DFT results

Crystal & Space group & System & Theory & Remark & Density of states within about 0.2 eV of the Fermi level [states/eV per atom] & Spin polarisation near the Fermi level [%] \\
\hline
BaSrFeBiO$_{6}$ & F$\bar{4}$3m & at 6 GPa & optB86b-vdW & not the ground state; doubtful & 0.254 & -81.70 \\